DFT results

Within isotropic Eliashberg theory in r2SCAN, Nb2B2C (R-3m) is found to have a superconducting temperature by isotropic Eliashberg theory in r2SCAN of 11.5 K.

The (111) surface of L12 PdCu3 (Pm-3m) was studied in PBEsol, where its work function equals 4.9 eV.

Within HSE06, Li2BiSbO6 (R3) is found to have a computed band gap of 3.3 eV.

Within HSE06, SrScO(BO3) (Pnma) is found to have a computed band gap of 5.9 eV.

Cu3HgZn2GaSiTe8 (P-4) (temperature: 600, bands: hse06, doping: 19) was studied in Boltzmann transport with scattering in proportion to the density of states (r2SCAN's bands fitted to HSE06's, with spin-orbit coupling), where its Seebeck coefficient with 10¹⁹ electrons per cm³ at 600 K, with scattering in proportion to the density of states equals -133 μV/K and its Seebeck coefficient with 10¹⁹ holes per cm³ at 600 K, with scattering in proportion to the density of states equals 282 μV/K.

When ZnO (hexagonal, P63mc) is measured, the cohesive energy is 3.7563 eV per atom (0 K). When ZnO (zincite, P63mc) is measured, the density is 5.61 g/cm³. BCT-ZnO was studied in r2SCAN, where its density equals 5.47 g/cm³, its energy above competing phases equals 33 meV/atom and its cohesive energy equals 3.76 eV/atom.

In2TaW3O12 (Pn-3m) was studied in r2SCAN+rVV10, where its density equals 8.13 g/cm³, its energy above competing phases equals 169 meV/atom, its cohesive energy equals 6.21 eV/atom and its states at Fermi level equals 0.30 per eV per atom.

CuMnO3 (P-1) (start: r²SCAN) was studied in spin-polarised G₀W₀@r2SCAN, where its margin from the conduction edge up to the lowest empty d level by G0W0 from r2SCAN equals 0.00 eV.

LiFeInWO6 (P1) (temperature: 300) was studied in Boltzmann equation in r2SCAN+U (remark: without scattering by spins), where its mean lattice thermal conductivity in r2SCAN+U at 300 K equals 4.60 W/(m K), its lattice thermal conductivity in its worst direction at 300 K by the Boltzmann equation in r2SCAN+U equals 4.27 W/(m K) and its ratio of the best direction's lattice thermal conductivity to the worst's at 300 K by the Boltzmann equation in r2SCAN+U equals 1.19.

Y2CuSi3 (P-6m2) (spin-orbit: if heavy) was studied in r2SCAN, where its logarithmic mean energy of the phonons that couple in r2SCAN, with any correction for spin-orbit coupling equals 22.1 meV, its London penetration depth without defects in r2SCAN, with any correction for spin-orbit coupling equals 50 nm, its coherence length without defects in r2SCAN, with any correction for spin-orbit coupling equals 1017 nm and its product of λ and the phonons' mean square energy in r2SCAN, with any correction for spin-orbit coupling equals 341 meV².

Within PBEsol, HfTi2Nb3(001) (C2/m) is found to have a work function of 3.4 eV.

CaPt3O6 (C2/m) was studied in r2SCAN, where its magnetic moment equals 0.0 μB/atom.

Within Boltzmann equation in PET-MAD, on a structure that the potential relaxed and DFT didn't, with Al's mass set to 69.7, ZnAlGeN3 (C222_1) (temperature: 300, mass of: Al, mass: 69.7) is found to have a mean lattice thermal conductivity at 300 K by the Boltzmann equation in a learned potential, with one element's mass changed of 80.10 W/(m K), a lattice thermal conductivity in its best direction at 300 K by the Boltzmann equation in a learned potential, with one element's mass changed of 85.79 W/(m K), a lattice thermal conductivity in its worst direction at 300 K by the Boltzmann equation in a learned potential, with one element's mass changed of 72.83 W/(m K), a ratio of the best direction's lattice thermal conductivity to the worst's at 300 K by the Boltzmann equation in a learned potential, with one element's mass changed of 1.18, a mean lattice thermal conductivity with one isotope of each element at 300 K by the Boltzmann equation in a learned potential, with one element's mass changed of 88.89 W/(m K) and a mean width of the phonons, as a share of their frequency, at 300 K by the Boltzmann equation in a learned potential, with one element's mass changed of 0.39 %.

As2Se2S (R-3m) was studied in r2SCAN+rVV10, where its volume equals 22 Å³/atom.

Within a learned potential, harmonic, on a structure that the potential relaxed and DFT didn't, CrTiNbO6 (P312) is found to have a lowest optical phonon at Γ (negative if imaginary) by a learned potential of -131 cm⁻¹, a highest phonon at Γ without the LO shift by a learned potential of 827 cm⁻¹, a lowest phonon among the waves that double the cell (negative if imaginary) by a learned potential of -76 cm⁻¹, a most imaginary phonon (negative, or 0 if there is none) by a learned potential of -131 cm⁻¹ and a top of the phonon spectrum by a learned potential of 865 cm⁻¹.

Within rev-vdW-DF2, GeI2 (R-3m) is found to have a density of 5.03 g/cm³ and an energy above competing phases of -133 meV/atom.

Sc4Zr2Tc3Al3 (P-3m1) was studied in r2SCAN, where its formation energy equals -0.4 eV/atom.

MoNOF7 (Cm) was studied in BSE on r2SCAN, where its linear dichroism of the N K edge equals 24.15 Mb and its depth of the N K edge's first peak under the conduction band by the Bethe-Salpeter equation equals 7.2 eV.

LiMg2GaTe4 (I-42m) was studied in r2SCAN, where its magnetic moment equals 0.0 μB/atom.

Li3Cu3Mg15Ni16TaO38 (R3) was studied in r2SCAN+U, where its density equals 5.46 g/cm³ and its energy above competing phases equals 40 meV/atom.

Within r2SCAN+rVV10, K2HgCdSb2 (P-6m2) is found to have a density of 5.26 g/cm³, an energy above competing phases of 14 meV/atom, a cohesive energy of 2.05 eV/atom and a states at Fermi level of 0.02 per eV per atom.

Within phonons at Γ and the response to a field (r2SCAN), KTiTaO5 (Pnma) (temperature: 300, bands: hse06, carriers: holes, doping: 19) is found to have a static permittivity, as AMSET was given it of 19.1 and a polar phonon's effective energy of 53 meV.

Zr2NbBeB5 (P3m1) was studied in r2SCAN, where its magnetic moment equals 0.0 μB/atom.

CaMgS2 (R-3m) (temperature: 300) was studied in Boltzmann equation in PET-MAD, on a structure that the potential relaxed and DFT didn't, where its mean lattice thermal conductivity at 300 K by the Boltzmann equation in a learned potential equals 9.86 W/(m K), its lattice thermal conductivity in its best direction at 300 K by the Boltzmann equation in a learned potential equals 11.15 W/(m K), its lattice thermal conductivity in its worst direction at 300 K by the Boltzmann equation in a learned potential equals 9.21 W/(m K), its ratio of the best direction's lattice thermal conductivity to the worst's at 300 K by the Boltzmann equation in a learned potential equals 1.21, its mean lattice thermal conductivity with one isotope of each element at 300 K by the Boltzmann equation in a learned potential equals 10.24 W/(m K) and its mean width of the phonons, as a share of their frequency, at 300 K by the Boltzmann equation in a learned potential equals 1.32 %.

Within r2SCAN, PdPt4S5(105) (P4_2/mmc) is found to have a surface energy of 0.9 J/m2.

ZnI2Cl (C2) was studied in r2SCANh, where its magnetic moment equals 0.0 μB/atom.

Within r2SCAN, PtO(101) (P4_2/mmc) is found to have a surface energy of 1.1 J/m2.

Within r2SCAN, Ti3NbCu2 (P4mm) is found to have a largest atomic moment of 0.94 μB, a magnetisation of 0.00 T, a size of the spin polarisation at Fermi level of 0.00 % and a lead of parallel spins over the best other order of -27 meV per magnetic atom.

Li3TlF6 (P31c) was studied in r2SCAN+rVV10, where its computed band gap equals 3.8 eV.

Zn4Zr3TiN8 (P3m1) was studied in at 0 K, r2SCAN, where its largest clamped Pockels coefficient r equals 6.83 pm/V, its largest clamped n³r over the permittivity along the field equals 3.18 pm/V and its clamped n³r in the best direction equals 160.3 pm/V.

CdIn3AsSe4 (P1) was studied in HSE06 with spin-orbit coupling where it matters, over all directions, where its electron effective mass equals 0.13 m_e.

MgZn2Se2S (P3m1) was studied in r2SCAN, where its density equals 4.20 g/cm³, its energy above competing phases equals 18 meV/atom and its cohesive energy equals 3.22 eV/atom.